Computed values

With PBEsol+U, we obtain for tetragonal KLaZr2O6 in No. 123 (lattice fixed to that of KLaTi2O6) a lowest Γ-point phonon frequency excluding acoustic modes (imaginary reported as negative) of -172.0 cm⁻¹. Calculations on monoclinic ScVMo2 in No. 10 (+3% equibiaxial strain in (010), other strain components zero) with PET-MAD-S 1.6 (machine-learned potential) yield a lowest Γ-point phonon frequency excluding acoustic modes (imaginary reported as negative) of 121.9 cm⁻¹. Calculations on orthorhombic HfSnO4 in No. 65 with SevenNet-l3i5 (machine-learned potential) yield a lowest Γ-point phonon frequency excluding acoustic modes (imaginary reported as negative) of 114.8 cm⁻¹. Calculations on A-type lutetia (+1.5% equibiaxial strain in (0001), other strain components zero) with PBE+D3 yield a lowest Γ-point phonon frequency excluding acoustic modes (imaginary reported as negative) of 94.80 cm⁻¹. Calculations on orthorhombic BaBiO2Cl in No. 63 (+2% equibiaxial strain in (001), other strain components zero) with LDA yield a lowest Γ-point phonon frequency excluding acoustic modes (imaginary reported as negative) of 72.18 cm⁻¹. With Stillinger-Weber (force field), we obtain for hexagonal mercuric sulfide in No. 186 a lowest Γ-point phonon frequency excluding acoustic modes (imaginary reported as negative) of 26.69 cm⁻¹. With PBEsol, we obtain for tetragonal BTO (+1% axial strain along [001] at fixed cross-section) a lowest Γ-point phonon frequency excluding acoustic modes (imaginary reported as negative) of -110.2 cm⁻¹. With PET-MAD-S 1.6 (machine-learned potential), we obtain for cubic Mg2AgCd in No. 225 (under an applied pressure of 4 GPa) a lowest Γ-point phonon frequency excluding acoustic modes (imaginary reported as negative) of 95.70 cm⁻¹. With SevenNet-l3i5 (machine-learned potential), we obtain for hexagonal ordered Ni2Ge0.5Sn0.5 in No. 187 a lowest Γ-point phonon frequency excluding acoustic modes (imaginary reported as negative) of -49.44 cm⁻¹. Calculations on tetragonal CrSO6 in No. 99 with PET-OMat-S (machine-learned potential) yield a lowest Γ-point phonon frequency excluding acoustic modes (imaginary reported as negative) of -244.7 cm⁻¹. With PBE, we obtain for cubic nickel disilicide in No. 225 (-2.25% [110] uniaxial strain) a lowest Γ-point phonon frequency excluding acoustic modes (imaginary reported as negative) of 291.8 cm⁻¹. With MACE-MPA-0 (machine-learned potential), we obtain for tetragonal MoNiSi2 in No. 123 a lowest Γ-point phonon frequency excluding acoustic modes (imaginary reported as negative) of 86.09 cm⁻¹. With PBE, we obtain for scheelite-type hafnium germanate (+2.25% axial strain along [110] at fixed cross-section) a lowest Γ-point phonon frequency excluding acoustic modes (imaginary reported as negative) of 124.9 cm⁻¹. Calculations on monoclinic Au7Cu in No. 12 with EAM (force field) yield a lowest Γ-point phonon frequency excluding acoustic modes (imaginary reported as negative) of 26.07 cm⁻¹. Calculations on tetragonal GeBiSbS4 in No. 119 with SevenNet-0 (machine-learned potential) yield a lowest Γ-point phonon frequency excluding acoustic modes (imaginary reported as negative) of -201.6 cm⁻¹. With r2SCAN, we obtain for trigonal GeTi3O8 in No. 149 (-1.5% [0001] uniaxial strain) a lowest Γ-point phonon frequency excluding acoustic modes (imaginary reported as negative) of -45.66 cm⁻¹. With PBE, we obtain for hexagonal-diamond germanium a lowest Γ-point phonon frequency excluding acoustic modes (imaginary reported as negative) of 53.79 cm⁻¹. Calculations on cubic dicobalt phosphide in No. 225 with PET-OMat-S (machine-learned potential) yield a lowest Γ-point phonon frequency excluding acoustic modes (imaginary reported as negative) of 291.7 cm⁻¹. Calculations on hcp titanium (biaxially strained by +1.6% in the (0001) plane) with MEAM (force field) yield a lowest Γ-point phonon frequency excluding acoustic modes (imaginary reported as negative) of 174.8 cm⁻¹. Calculations on hexagonal boron nitride in No. 187 (biaxially strained by -2.4% in the (0001) plane) with rev-vdW-DF2 yield a lowest Γ-point phonon frequency excluding acoustic modes (imaginary reported as negative) of 49.34 cm⁻¹. Calculations on a 2D form of mercury(II) chloride with r2SCAN yield a lowest Γ-point phonon frequency excluding acoustic modes (imaginary reported as negative) of -27.07 cm⁻¹. Calculations on trigonal Na2LiFeF6 in No. 164 with PBE+U yield a lowest Γ-point phonon frequency excluding acoustic modes (imaginary reported as negative) of -141.3 cm⁻¹. With PBE, we obtain for Nb2CSn MAX phase a lowest Γ-point phonon frequency excluding acoustic modes (imaginary reported as negative) of 71.61 cm⁻¹. Calculations on ZrSiC2 in P63mc (+3% biaxial strain in the (0001) plane) with PBEsol yield a lowest Γ-point phonon frequency excluding acoustic modes (imaginary reported as negative) of 44.25 cm⁻¹.